Calculated properties

Cr2O3 [R-3c] (-1.5% uniaxial strain along [0001]) was studied in DFT-LDA, where its net moment equals 0.00 μB/atom. hexagonal CsMnI<sub>3</sub> [P6<sub>3</sub>/mmc, No. 194] (+3% biaxial strain in the (0001) plane) was studied in DFT (PBEsol), where its net moment equals 0.00 μB/atom. Within vdW-DF-C09, NiBrI [R3m] (+1.5% biaxial strain in the (0001) plane) is found to have a net moment of 0.00 μB/atom. hexagonal TiFeAs [P-62m, No. 189] was studied in DFT (r2SCAN), where its net moment equals 0.49 μB/atom. orthorhombic MnFe<sub>2</sub>CoNi<sub>8</sub> [Pmm2, No. 25] was studied in PW91, where its net moment equals 1.30 μB/atom. monoclinic SbFeO<sub>2</sub>F<sub>2</sub> [C2/c, No. 15] (+1% biaxial strain in the (100) plane) was studied in DFT (PBEsol), where its net moment equals 0.00 μB/atom. Within DFT (PBE), trigonal NbCo<sub>2</sub> [P-3m1, No. 164] is found to have a net moment of 0.91 μB/atom. Within DFT (PBE), tetragonal FeCo<sub>4</sub> [I4/mmm, No. 139] is found to have a net moment of 1.80 μB/atom. Experimentally, Fe0.2Co0.8 (alloy) has a saturation moment per atom of 1.95 μB.